Ti2Pd2InSb (space group Fdd2), neutral Ti vacancy, 24-atom cell, from the pure elements / N12 (remark: doubtful: it includes the strain energy of another functional's geometry) / E_f 2.69 eV
Nb3Ru7Ir2 (space group #115), neutral Ru vacancy defect (Vac_Ru) (site 4 of 4), 48-atom host supercell, chemical potentials taken from the elemental phases / r²SCAN+D3(BJ)-ATM / E_f 2.49 eV
NbPdGe (space group #189), neutral H interstitial (H_i), 27-atom host supercell, chemical potentials taken from the elemental phases / AM05 (remark: doubtful: it includes the strain energy of another functional's geometry) / E_f 0.15 eV
BaIrPdIn2 (space group P4/nmm), neutral In-on-Ir antisite, 30-atom cell, from the pure elements / PBEsol / E_f -0.16 eV